Calculated properties

r2SCAN+rVV10 run on Ti-doped polar orthorhombic Hf0.5Zr0.5O2 (Pca2₁) with Ti on 6.25% of cation sites, biaxially strained (-2%) (001) film, single Hf15Zr15Ti2O64 SQS, coherent polarization reversal through the tetragonal structure finished: average relative displacement of anions and cations on polarization reversal = 0.609 Å, effective anion charge averaged over the switching path = -2.04 e
r2SCAN+rVV10 run on polar orthorhombic (Pca21) ZrO2, (001) film at -2% biaxial strain, uniform polarization reversal through the tetragonal structure finished: average relative displacement of anions and cations on polarization reversal = 0.611 Å, effective anion charge averaged over the switching path = -2.04 e
r2SCAN+rVV10 run on noncentrosymmetric orthorhombic Pca2₁ polymorph of HfO2, (001) film, biaxial strain ε = +2%, uniform switching, tetragonal pathway (remark: the tetragonal structure is no minimum here, so the path may pass by others) finished: average relative displacement of anions and cations on polarization reversal = 0.530 Å, effective anion charge averaged over the switching path = -1.86 e
r2SCAN+rVV10 run on polar orthorhombic (Pca21) Hf0.5Zr0.5O2 with Ca on 3.12% of the cation sites and compensating vacancies on 1.56% of the O sites, (111) film with ε_xx = ε_yy = +2% in the film plane, one Zr16Hf15CaO63 SQS supercell, homogeneous reversal via space group Pbcm, O atoms traversing the cation planes finished: average relative displacement of anions and cations on polarization reversal = 0.753 Å, effective anion charge averaged over the switching path = -2.02 e
r2SCAN+rVV10 run on Ce-doped polar orthorhombic HfO2 (Pca2₁) with Ce on 9.38% of cation sites, zero stress, single Hf29Ce3O64 SQS, homogeneous polarization switching via the tetragonal phase finished: average relative displacement of anions and cations on polarization reversal = 0.549 Å, effective anion charge averaged over the switching path = -1.94 e
r2SCAN+rVV10 run on polar orthorhombic (Pca21) Hf0.5Zr0.5O2 with In on 6.25% of the cation sites and Ta on 6.25% of the cation sites, stress-free, one quasi-random Hf14Zr14In2Ta2O64 cell, uniform polarization reversal through the tetragonal structure finished: average relative displacement of anions and cations on polarization reversal = 0.570 Å, effective anion charge averaged over the switching path = -1.96 e
r2SCAN+rVV10 run on polar orthorhombic (Pca21) ZrO2 with Sc on 6.25% of the cation sites and compensating vacancies on 1.56% of the O sites, (111) film at +3% biaxial strain, one quasi-random Zr30Sc2O63 cell, uniform polarization reversal through the tetragonal structure (remark: the polar phase is strongly distorted; the tetragonal structure is distorted) finished: average relative displacement of anions and cations on polarization reversal = 0.429 Å, effective anion charge averaged over the switching path = -1.95 e
r2SCAN+rVV10 run on polar orthorhombic (Pca21) Hf0.5Zr0.5O2 with Y on 6.25% of the cation sites and compensating vacancies on 1.56% of the O sites, (001) film with ε_xx = ε_yy = -3% in the film plane, one Hf15Zr15Y2O63 SQS supercell, homogeneous reversal via space group Pbcm, O atoms traversing the cation planes finished: average relative displacement of anions and cations on polarization reversal = 0.695 Å, effective anion charge averaged over the switching path = -1.94 e
r2SCAN+rVV10 run on Ga0.75Sc0.25N (wurtzite), La content 8.33% of cation sites, cell relaxed to zero stress, single Ga32Sc12La4N48 SQS, all units switched together via the layered hexagonal phase finished: average relative displacement of anions and cations on polarization reversal = 1.193 Å, effective anion charge averaged over the switching path = -3.00 e
r2SCAN+rVV10 run on Ti-doped polar orthorhombic HfO2 (Pca2₁) with Ti on 25% of cation sites, zero stress, one Hf24Ti8O64 SQS supercell, coherent switching, oxygen moving across the cation planes, Pbcm pathway finished: average relative displacement of anions and cations on polarization reversal = 0.700 Å, effective anion charge averaged over the switching path = -2.03 e
r2SCAN+rVV10 run on polar orthorhombic (Pca21) Hf0.5Zr0.5O2 with Al on 6.25% of the cation sites and compensating vacancies on 1.56% of the O sites, (111) film with ε_xx = ε_yy = +2% in the film plane, one Hf15Zr15Al2O63 SQS supercell, homogeneous reversal via space group Pbcm, O atoms traversing the cation planes finished: average relative displacement of anions and cations on polarization reversal = 0.846 Å, effective anion charge averaged over the switching path = -2.03 e
r2SCAN+rVV10 run on polar orthorhombic (Pca21) ZrO2 with Ca on 3.12% of the cation sites and compensating vacancies on 1.56% of the O sites, uniform switching with polar-spacer interchange, (111) film, ε_biax = -2%, one quasirandom Zr31CaO63 cell finished: average relative displacement of anions and cations on polarization reversal = 0.555 Å, effective anion charge averaged over the switching path = -1.98 e
r2SCAN+rVV10 run on AlN (wurtzite), In content 16.7% of cation sites, cell relaxed to zero stress, single Al40In8N48 SQS, all units switched together via the layered hexagonal phase finished: average relative displacement of anions and cations on polarization reversal = 1.218 Å, effective anion charge averaged over the switching path = -2.97 e
r2SCAN+rVV10 run on polar orthorhombic (Pca21) HfO2 with Sc on 18.8% of the cation sites and compensating vacancies on 4.69% of the O sites, unstressed, a single quasi-random Hf26Sc6O61 supercell, uniform P reversal in which polar and spacer layers trade places (remark: the polar phase is strongly distorted; a more distorted form of the stress-free polar phase is lower) finished: average relative displacement of anions and cations on polarization reversal = 0.408 Å, effective anion charge averaged over the switching path = -1.99 e
r2SCAN+rVV10 run on polar orthorhombic (Pca21) Hf0.5Zr0.5O2 with Ga on 6.25% of the cation sites and compensating vacancies on 1.56% of the O sites, unstressed, a single quasi-random Hf15Zr15Ga2O63 supercell, uniform P reversal in which polar and spacer layers trade places finished: average relative displacement of anions and cations on polarization reversal = 0.486 Å, effective anion charge averaged over the switching path = -1.96 e
r2SCAN+rVV10 run on polar orthorhombic (Pca21) ZrO2 with Ti on 6.25% of the cation sites, (111) film at +1% biaxial strain, one quasi-random Zr30Ti2O64 cell, uniform polarization reversal with the polar and spacer layers swapping roles finished: average relative displacement of anions and cations on polarization reversal = 0.521 Å, effective anion charge averaged over the switching path = -1.96 e